Compound	System	Theory	Remark	Ea from the adsorbed state [eV]	ΔETS (vs. separated reactants) [eV]
amorphous HfO2 with 6.7 OH per nm²	reaction Si3H8 → SiH2(SiH3)* + SiH3*, 1.19 nm² cell	HSE06-D3(BJ)//r2SCAN+rVV10	r2SCAN+rVV10 missed its lab check on barriers; a higher saddle may lie on the way; a lower path may exist; one patch of a glass that a learned potential made; other bonds change too	1.04	0.00